## AlZnFe3Ca [P2/m, monoclinic]
DFT (r2SCAN) results
remark: without LO-TO splitting
highest phonon wavenumber at q = 0 (without LO–TO splitting): 337 1/cm

## ordered Hf0.5Zr0.5SnSe4 [P-1, triclinic]
revTPSS results
remark: doubtful: it includes the strain energy of another functional's geometry
E_f: -0.9 eV/atom